When Mg on Hf's site next to S on O's site in monoclinic HfO2 (P21/c) (charge -1, spin 1/2, on the O site with 3 Hf at a mean 2.08 Å, about C1 symmetry, nucleus: O with 2 Hf at 2.05 Å, 1 Mg at 2.21 Å and 1 S at 2.31 Å, 2.31 Å from the atom with the most spin) is calculated with HSE06 (remark: this charge is never the stable one), the ¹⁷O isotropic hyperfine coupling constant is -76.4 MHz, the anisotropic part b of the ¹⁷O hyperfine interaction (A∥ = a$_{iso}$ + 2b) is -55.7 MHz, the ¹⁷O NQCC is -4.88 MHz, the η is 0.52, the spin density integrated over the atom's Voronoi cell is 0.337 electrons and the PAW-sphere s spin population of the atom is 0.011 electrons.